Within WC, tetragonal Li₂InBS₄ (#82) (remark: without LO-TO splitting) is found to have a highest zone-center phonon of 641 cm⁻¹. Within MACE-MPA-0 (machine-learned potential), trigonal Mg₂Zn₂S₃Te (#156) is found to have a volume of 24.1 Å³ per atom.